Calculated properties

With r2SCAN, we obtain for Al4Co4Ir2NiPtTi4 (#121) (uniaxial [001] strain of +1%) a lattice constant a of 5.968 Å, a lattice constant c of 12.06 Å, a density of 9.072 g/cm³, a mean distance to the nearest neighbour of 2.570 Å, a shortest distance from Ni to its first shell of neighbours of 2.554 Å and a longest distance from Ni to its first shell of neighbours of 2.560 Å.